Calculated properties

Al4NSb3 (I-42m) (+4.5% uniaxial strain parallel to [110]) was studied in DFT-LDA, where its density of states within about 0.2 eV of the Fermi level equals 0.093 states/eV per atom, its energy relative to the unstrained cell equals 12.89 meV/atom and its uniaxial stress, positive in tension equals 3.846 GPa. Within hybrid DFT (HSE06), Ti3Sc2N4 (P-3m1) (remark: doubtful) is found to have a density of states within about 0.2 eV of the Fermi level of 0.266 states/eV per atom. Within DFT (r2SCAN), VWTiC3 (P3m1) ((10-10) plane strained biaxially by +1%, remaining dimensions unchanged) is found to have a density of states within about 0.2 eV of the Fermi level of 0.478 states/eV per atom, an energy relative to the unstrained cell of 4.668 meV/atom and a mean in-plane stress, positive in tension of 7.413 GPa. Sr2ZnCd3Sn2Si2 (C2) was studied in DFT (r2SCAN), where its density of states within about 0.2 eV of the Fermi level equals 0.220 states/eV per atom. AlAg5 (P4/mmm) (+1.5% uniaxial strain parallel to [100]) was studied in r²SCAN+rVV10, where its density of states within about 0.2 eV of the Fermi level equals 0.274 states/eV per atom. HfYB4 (P6/mmm) was studied in LDA (VWN), where its density of states within about 0.2 eV of the Fermi level equals 0.229 states/eV per atom. Within DFT (PBEsol), C11b PdTi2 is found to have a density of states within about 0.2 eV of the Fermi level of 0.617 states/eV per atom and a mean Fermi velocity of 4.159 10⁵ m/s. GaNiCoTi (I-4m2) (pressurized to 4 GPa) was studied in hybrid DFT (HSE06), where its density of states within about 0.2 eV of the Fermi level equals 0.120 states/eV per atom. V2HfSiC4 (P3m1) (using the HfCr2SiC4 cell parameters) was studied in r²SCAN+rVV10, where its density of states within about 0.2 eV of the Fermi level equals 0.517 states/eV per atom. Within DFT (PBEsol), InPdZr (P63/mmc) is found to have a density of states within about 0.2 eV of the Fermi level of 0.515 states/eV per atom, a shear modulus (Hill average) of 48.98 GPa, a Young's modulus (Hill average) of 130.8 GPa, a Poisson's ratio (Hill average) of 0.336, a longitudinal speed of sound in a polycrystal of 4.595 km/s and a transverse speed of sound in a polycrystal of 2.286 km/s. Zr3MgC (Pm-3m) was studied in PBEsol+SOC, where its density of states within about 0.2 eV of the Fermi level equals 0.560 states/eV per atom. Within vdW-DF3-opt2, Zn3Ta (P4/mmm) is found to have a density of states within about 0.2 eV of the Fermi level of 0.266 states/eV per atom.